r2SCAN+rVV10 gives NpO$_{2}$Br (P2$_{1}$/m) an in-plane electron effective mass of 2.7 m0, an electron effective mass m$_{n}$* (density of states) of 5.1 m0, a conduction band effective density of states N$_{c}$ at 300 K of 2.9e+20 per cm³, a separation between the lowest conduction band and the next one of the same spin of 0.03 eV, a hole eff. mass of 12 m0 and an in-plane hole effective mass of 14 m0.
r2SCAN+rVV10 predicts that C$_{14}$H$_{16}$N$_{2}$O$_{6}$Zn (P2$_{1}$/c) has an in-plane electron effective mass of 19 m0, an electron effective mass m$_{n}$* (density of states) of 15 m0, a conduction band effective density of states N$_{c}$ at 300 K of 1.5e+21 per cm³, an energy distance from the lowest conduction band to the next of 0.00 eV, a hole eff. mass of 5.0 m0 and an in-plane hole effective mass of 4.1 m0.
r2SCAN+U+rVV10 gives CoW$_{2}$Cl$_{10}$ (Cc) an in-plane electron effective mass of 3.7 m0, an electron effective mass m$_{n}$* (density of states) of 2.9 m0, a conduction band effective density of states N$_{c}$ at 300 K of 1.2e+20 per cm³, a separation between the lowest conduction band and the next one of the same spin of 0.02 eV, a ΔE from CBM to opposite-spin CBM of 0.73 eV and a hole eff. mass of 7.6 m0.
r2SCAN+rVV10 predicts that Co3Ta4Se12 (P-1) has an in-plane electron effective mass of 0.35 m0, an electron effective mass m$_{n}$* (density of states) of 1.0 m0, a conduction band effective density of states N$_{c}$ at 300 K of 2.7e+19 per cm³, a separation between the lowest conduction band and the next one of the same spin of 0.29 eV, a ΔE from CBM to opposite-spin CBM of 0.01 eV and a hole eff. mass of 0.47 m0.
r2SCAN+rVV10 gives FeSbO$_{2}$At (P2$_{1}$/m) an in-plane electron effective mass of 3.2 m0, an electron effective mass m$_{n}$* (density of states) of 5.8 m0, a conduction band effective density of states N$_{c}$ at 300 K of 3.5e+20 per cm³, a separation between the lowest conduction band and the next one of the same spin of 0.00 eV, a hole eff. mass of 1.4 m0 and an in-plane hole effective mass of 0.93 m0.
r2SCAN+rVV10 predicts that BaSn$_{2}$Cl$_{6}$ (C2/m) has an in-plane electron effective mass of 0.42 m0, an electron effective mass m$_{n}$* (density of states) of 2.7 m0, a conduction band effective density of states N$_{c}$ at 300 K of 1.1e+20 per cm³, an energy distance from the lowest conduction band to the next of 0.32 eV, a hole eff. mass of 1.8 m0 and an in-plane hole effective mass of 1.8 m0.
r2SCAN+rVV10 gives TlH$_{4}$Cl (C2/m) an in-plane electron effective mass of 0.57 m0, an electron effective mass m$_{n}$* (density of states) of 1.2 m0, a conduction band effective density of states N$_{c}$ at 300 K of 3.1e+19 per cm³, an energy distance from the lowest conduction band to the next of 0.31 eV, a hole eff. mass of 0.53 m0 and an in-plane hole effective mass of 0.35 m0.
r2SCAN+rVV10 gives CuS$_{2}$Cl (P2$_{1}$/c) an in-plane electron effective mass of 1.4 m0, an electron effective mass m$_{n}$* (density of states) of 2.3 m0, a conduction band effective density of states N$_{c}$ at 300 K of 8.7e+19 per cm³, an energy distance from the lowest conduction band to the next of 0.00 eV, a hole eff. mass of 1.6 m0 and an in-plane hole effective mass of 1.1 m0.
r2SCAN+rVV10 gives Mg$_{4}$NCl$_{5}$ (C2/m) an in-plane electron effective mass of 0.35 m0, an electron effective mass m$_{n}$* (density of states) of 0.36 m0, a conduction band effective density of states N$_{c}$ at 300 K of 5.5e+18 per cm³, an energy distance from the lowest conduction band to the next of 1.52 eV, a hole eff. mass of 1.2 m0 and an in-plane hole effective mass of 0.82 m0.
r2SCAN+U+rVV10 predicts that CoClF$_{2}$ (P$\bar{1}$) has an in-plane electron effective mass of 0.77 m0, an electron effective mass m$_{n}$* (density of states) of 2.7 m0, a conduction band effective density of states N$_{c}$ at 300 K of 1.1e+20 per cm³, a separation between the lowest conduction band and the next one of the same spin of 0.23 eV, a hole eff. mass of 3.5 m0 and an in-plane hole effective mass of 2.3 m0.
r2SCAN+U+rVV10 predicts that CoScCl$_{6}$ (C2) has an in-plane electron effective mass of 8.0 m0, an electron effective mass m$_{n}$* (density of states) of 8.9 m0, a conduction band effective density of states N$_{c}$ at 300 K of 6.7e+20 per cm³, an energy distance from the lowest conduction band to the next of 0.04 eV, a hole eff. mass of 3.1 m0 and an in-plane hole effective mass of 3.9 m0.
r2SCAN+rVV10 predicts that AgRhCl$_{4}$ (C2/m) has an in-plane electron effective mass of 1.4 m0, an electron effective mass m$_{n}$* (density of states) of 6.3 m0, a conduction band effective density of states N$_{c}$ at 300 K of 4e+20 per cm³, an energy distance from the lowest conduction band to the next of 0.43 eV, a hole eff. mass of 1.6 m0 and an in-plane hole effective mass of 1.1 m0.